1. theta-aluminium oxide, Si<sub>Al</sub>–Mg<sub>Al</sub> center, charge +1, spin 1/2, on the Al site with 4 O at a mean 1.77 Å and the Al site with 6 O at a mean 1.93 Å, about C1 symmetry, nucleus: O with 2 Al at 1.83 to 1.96 Å and 1 Mg at 2.12 Å, with the most spin: HSE06 (remark: HSE06, which gave the structure, may spread the hole too far) isotropic ¹⁷O hyperfine coupling a -50.0 MHz, axial ¹⁷O hyperfine coupling b (A∥ = a + 2b) -121 MHz, quadrupole coupling eQVzz/h of ¹⁷O -13.8 MHz, field-gradient asymmetry η 0.30, net spin on the atom (in its Voronoi cell) 0.800 electrons, net s spin on the atom (in its PAW sphere) 0.012 electrons